1. La-doped polar orthorhombic HfO2 (Pca2₁) with La on 6.25% of cation sites and charge-compensating vacancies on 1.56% of O sites, (111) thin film under +1% biaxial strain, one quasirandom Hf30La2O63 supercell: DFT (PBEsol) (remark: not checked against measurements) mean static dielectric constant at fixed strain 24.6, κ along the surface normal of the film (static, fixed strain) 23.7, mean optical dielectric constant 5.10, static dielectric constant for E ∥ a (long axis), clamped cell 21.7, static relative permittivity εr along the b axis at constant strain 26.4, κ along the polar axis c (static, fixed strain) 25.9